DFT results

When the (100) surface of IrCoGeSi (P21) (9.2 Å film) is calculated with optB88-vdW, the WF is 4.6 eV. When TlI (Cmcm) is calculated with HSE06@PBE, the calculated bandgap energy is 2.5 eV. In the lab, it shows a band gap of 2.8 eV. We ran PBE on a niobium-on-titanium substitution in titanium monosilicide (Cmmm, #65) (doped with 25% niobium) and found that its electronic density of states near the Fermi level (within about 0.4 eV) is 0.614 states/eV per atom. When the (001) face of rock-salt ytterbium monotelluride (t_film = 15.6 Å) is calculated with r2SCAN, the WF is 2.9 eV. When the (001) surface of rock-salt TiN (Fm-3m) (10.6 Å film) is calculated with PBE, the average nearest-neighbor distance ⟨dNN⟩ is 2.080 Å, the film thickness (nucleus to nucleus) is 8.625 Å and the shortest interatomic distance is 2.009 Å. When the neutral fluorine interstitial in ordered Ga0.5In1.5O3 (R3, #146) (supercell size: 40 atoms, reference: pure elements) is calculated with SevenNet-0 (machine-learned potential), the defect formation enthalpy ΔHf is -0.1 eV. We ran WC on an aluminum-on-zinc substitution in Pt6ZnSn (P4/mmm, #123) (1 in every 4 substituted) and found that its electronic density of states near the Fermi level (within about 0.4 eV) is 0.606 states/eV per atom. When Nb5Ge3 (Fmmm, #69) is calculated with PBE, the electronic density of states near the Fermi level (within about 0.4 eV) is 0.418 states/eV per atom. We ran PBEsol on YLuNb2O8 (P1) (remark: doubtful: it includes the strain energy of another functional's geometry) and found that its alloy formation enthalpy from the P21 parent compounds YNbO4 and LuNbO4 is 0.768 meV atom⁻¹. When the (11-20) face of anti-CdCl2-type cesium monoxide (t_film = 10.3 Å) is calculated with HSEsol, the calculated bandgap energy is 1.7 eV. Measurements on bulk Cs2O (R-3m) find a band gap of 2.0 eV (approximate). We ran PBE on the (100) surface of NaMnP (P4/nmm) (5.6 Å film) and found that its electronic density of states near the Fermi level (within about 0.2 eV) is 0.550 states/eV per atom, its spin polarization P close to the Fermi level is -43.23 % and its highest spin magnetic moment among all atomic sites is 2.864 μB. When the (001) face of cobalt sulfoantimonide (P213, #198) (t_film = 8.8 Å) is calculated with LAK, the CBM depth below vacuum is 4.4 eV. When Hf3ZrGe4Si4 (C222) is calculated with PBE (remark: doubtful: it includes the strain energy of another functional's geometry), the alloy formation enthalpy from the F222 parent compounds ZrGeSi and HfGeSi is -0.956 meV atom⁻¹. We ran PET-MAD-S 1.6 (machine-learned potential) on Zr2NbSiN2 (Cm, #8) and found that its B0 is 118 GPa. When Cs2ClBr (P4/mmm) is calculated with LDA, the volume is 41 Å3/atom. When Th3Sc (Pm-3m) is calculated with r2SCAN+rVV10, the calculated bandgap energy is 0.0 eV.